With LDA on r2SCAN+rVV10 geometries, we obtain for a free-standing Hf0.5Zr0.5O2 slab (parent phase: polar orthorhombic Pca21, orientation: (001), cation layers: 6) (polar axis c, Hf and Zr in alternate planes, 1×2 cell, with 2 × (OH⁻ added on the positive face and H⁺ added on the negative face), doped with 2 La for Hf and 1 O vacancy per 53 Å² cell, dopants in the outermost cation layer at the polarization's positive face) (remark: not checked against measurements; includes a lasting rearrangement of the host) a dopant solution energy (source: hexagonal La2O3, sink: monoclinic HfO2) of -0.785 eV per La.
Calculations on an unsupported (101) nanosheet comprising 6 cationic layers of t-HfO2 (P42/nmc) (indexed on a 3.6 × 3.6 × 5.2 Å cell, bare, doped with 1 La for Hf and 1 F for O per 45 Å² cell, dopants in the middle layers) with PBEsol on r2SCAN+rVV10 geometries (remark: not checked against measurements; the doped film is only metastable) yield a solution energy (taking up hexagonal La2O3 and HF and giving off monoclinic HfO2 and H2O) of -0.637 eV per La and a magnitude of the change in the vacuum-level step ΔE_vac due to doping of 0.26 eV.